First-principles data

formula; symmetry; case; method; remark; result
tetragonal SnAl4Sb; P4/mmm, No. 123; -; HSE06; -; incompressibility 58 GPa
trigonal Ba3STe2; P-3m1, No. 164; -; PBEsol; -; V/N 38.3 Å3/atom
monoclinic SnCd2Te2Se2; P2, No. 3; pressure: 6 GPa; LDA; doubtful: the gap is so narrow that the bands may be crossed or inverted; theoretical E_g^dir 0.175 eV
tetragonal InMoZr2; P4/mmm, No. 123; -; HSE06; -; incompressibility 125 GPa